First-principles data

DFT (r2SCAN) predicts that the (1 1 0) face of zincblende CdS [F-43m] (film thickness 8.2 Å) has a computed energy gap of 2.09 eV. As measured, bulk CdS (β, zincblende, F-43m) has a band gap of 2.5 eV.

DFT (PBEsol) predicts that tetragonal InGaTe5 [I-4] (remark: doubtful) has a direction-averaged optical dielectric constant of 16.85 and a mean long-wavelength refractive index of 4.104.